First-principles data

r2SCAN ΔSCF on r2SCAN+rVV10 geometries gives a Si atom (bonded to N and 3 C; one of 2 alike) of intact adsorbed SiMe3(NHSiMe3) on bare Si(100), with buckled dimers (p(2×2)) (coverage 0.85 per nm²) (remark: not checked against measurements; at best metastable, as a reacted form is lower) a core-level Si 2p3/2 binding-energy shift (relative to Si bonded to N and 3 C in gaseous SiMe3(NHSiMe3)) of 0.78 eV, an initial-state part of the Si 2p3/2 shift (relative to Si bonded to N and 3 C in gaseous SiMe3(NHSiMe3)) of 2.26 eV and a final-state (screening) part of the Si 2p3/2 shift (relative to Si bonded to N and 3 C in gaseous SiMe3(NHSiMe3)) of -1.48 eV.

PBEsol ΔSCF on r2SCAN+rVV10 geometries predicts that a Si atom (bonded to 2 Cl, and to O of the surface) of intact adsorbed SiCl2 on SiO2 (amorphous, 4.1 surface OH per nm²) (at a coverage of 0.69/nm²) (remark: not checked against measurements; one small patch, and a learned potential made the glass; the surface is metastable, as it has a lower form; at best metastable, as a reacted form is lower) has a Si 2p3/2 binding energy shift relative to Si bonded to 2 Cl in gas-phase SiCl2 of -1.40 eV.

r2SCAN ΔSCF on r2SCAN+rVV10 geometries gives a Si atom (in C2H6Si; bonded to 2 C, and to 2 O of the surface) of the adsorbed product of the step O-H* + O-SiMe2(NMe2)* → (O)2SiMe2* + HNMe2 (earlier: SiMe2(NMe2)2 binds at O-H and loses NMe2 as HNMe2) on α-Al2O3 (0001) (hydroxylated, bridging OH: 15.3 nm⁻²) (at a coverage of 0.73/nm²) (remark: not checked against measurements; the product may have lower forms) a ΔEb(Si 2p3/2) vs. gas-phase (CH3)2Si[N(CH3)2]2 (Si bonded to 2 N and 2 C) of -0.75 eV, an initial-state part of the Si 2p3/2 shift (relative to Si bonded to 2 N and 2 C in gaseous SiMe2(NMe2)2) of -0.12 eV and a final-state (screening) part of the Si 2p3/2 shift (relative to Si bonded to 2 N and 2 C in gaseous SiMe2(NMe2)2) of -0.63 eV.